Compound, Case, Theory, Remark, Electric quadrupole interaction constant C_Q(⁶⁷Zn) [MHz]
low-density a-InGaZnO4 model with ρ = 5.53 g·cm⁻³, "Zn atom (bonded to 4 O at 1.89 to 2.02 Å), melt-quench model no. 8, without defects", r2SCAN with semicore states, such values missed their lab check; a learned potential made the glass, -21.0